Ga vacancy (V_Ga) near the heterojunction of pseudomorphic Al0.25Ga0.75N with GaN(0001) (1.6 Å into the GaN from interface 2, the N face, (000-1), of GaN against Al0.25Ga0.75N, at a site bonded to 4 N) was studied in HSE06 (remark: one site in one model; shallow levels aren't counted; the defect moves or rebonds away from this site), where its thermodynamically stable charge state for EF at the GaN valence band maximum equals 4 e and its charge state with the lowest formation energy for EF at the CBM of GaN equals -3 e. Within TASK, an interface-adjacent H interstitial in the SiO2/GaN(1-100) heterostructure (0.9 Å into the amorphous SiO2 from interface 2, bonded to 1 O at charge +1, bonded to 1 Si at charge -1) (remark: one site in one model; shallow levels aren't counted; its depth differs with its charge) is found to have a thermodynamically stable charge state for EF at the GaN valence band maximum of 1 e and a charge state with the lowest formation energy for EF at the CBM of GaN of -1 e. Al2SiO5/GaN(0001) interface with a nearby oxygen vacancy (4.0 Å into the amorphous Al2SiO5 from interface 1, the Ga face, (0001), of GaN against Al2SiO5, at a site bonded to 2 Al + 1 Si) was studied in HISS (remark: one site in one model; shallow levels aren't counted; a nearby site is lower; a lower state of another sort isn't counted; includes a wider rearrangement of the stack; a lower structure may be missing), where its thermodynamically stable charge state for EF at the GaN valence band maximum equals 2 e and its charge state with the lowest formation energy for EF at the CBM of GaN equals 0.00 e. Within HISS, an N dangling bond (backed by three Ga) near the interface of Si3N4 on GaN(1-100) (1.1 Å into the GaN from interface 2) (remark: one site in one model; shallow levels aren't counted) is found to have a thermodynamically stable charge state for EF at the GaN valence band maximum of 0.00 e and a charge state with the lowest formation energy for EF at the CBM of GaN of -1 e. Within HSE06, an interface-adjacent O interstitial in the Al2O3/GaN(0001) heterostructure (2.9 Å into the amorphous Al2O3 from interface 2, the N face, (000-1), of GaN against Al2O3, bonded to 2 Al + 1 O at charge 0, bonded to 4 Al at charge -2) (remark: one site in one model; shallow levels aren't counted; its depth differs with its charge) is found to have a thermodynamically stable charge state for EF at the GaN valence band maximum of 0.00 e and a charge state with the lowest formation energy for EF at the CBM of GaN of -2 e.